DFT results

Crystal & Case & Functional & Remark & E(TS) − E(adsorbed reactants) [eV] & Energy of the transition state with respect to the infinitely separated reactants [eV] & Activation barrier for the reverse reaction, starting from the adsorbed products [eV] & Overall barrier E$_{b}$ (biggest climb from any state to a downstream state, up to and including desorption) [eV] \\
\hline
α-cristobalite SiO$_{2}$(101) surface with 4.9 single silanol groups/nm² & reaction O-Ti(OMe)3* + H2O → O-Ti(OH)(OMe)2* + MeOH (co-reactant's ligand exchange; following O-H* + Ti(OMe)4 → O-Ti(OMe)3* + MeOH; the grafted Ti is bonded to one O and one OH of the surface), in-plane supercell area of 1.63 nm² & rev-vdW-DF2//r2SCAN+rVV10 & r2SCAN+rVV10 missed its lab check on barriers & 0.31 & -0.41 & 0.16 & 0.85 \\